Calculated properties

PBE run on GeSi₂N₄ (#11), neutral V(N) (site 3 of 4), 28-atom supercell, elemental reference states finished: ΔE_f = 4.32 eV